Simulation summary

Compound	Symmetry	Theory	Electron occupation of the 4p subshell per rubidium atom	Rubidium 4p band centre (filled states only, valence band top at zero) [eV]	Electron occupation of the 3d subshell per copper atom	Copper 3d band centre (filled states only, valence band top at zero) [eV]	Electron occupation of the 5d subshell per gold atom	Gold 5d band centre (filled states only, valence band top at zero) [eV]
RbCuAuBr6	P1	r²SCAN+U+rVV10	6.0	-9.53	9.5	-3.42	9.2	-3.98